1. Ga on Al's site near the interface of amorphous Al2O3 on amorphous InGa3Zn2O8, 1.2 Å into the amorphous Al2O3 from interface 2, at a site bonded to 4 O: r²SCAN (remark: one site in one model; shallow levels aren't counted; includes a wider rearrangement of the stack) q for E_VBM ≤ EF ≤ E_CBM in a-InGa3Zn2O8 0.00 e